Calculated properties

When interstitial Au in wurtzite GaN (space group P63mc) (charge +2, spin 1/2, about Cs symmetry, nucleus: Ga with 4 N at 1.94 to 1.96 Å, 3.24 Å from the atom with the most spin) is calculated with PBEsol on HSE06 geometries, the quadrupole coupling eQVzz/h of ⁶⁹Ga is 2.74 MHz and the net spin on the atom (in its Voronoi cell) is -0.001 electrons.